Computed values

Calculations on SSc3Se3 [Cm] with r2SCAN meta-GGA yield a net moment of 0.00 μB/atom.
Calculations on In3AlP4 [P-43m] with HSEsol yield a net moment of 0.00 μB/atom.
Calculations on CuLiO6V2 [R3] with r2SCAN+U yield a net moment of 0.00 μB/atom.
Calculations on HfIr2 [I41/amd] with r2SCAN meta-GGA yield a net moment of 0.00 μB/atom.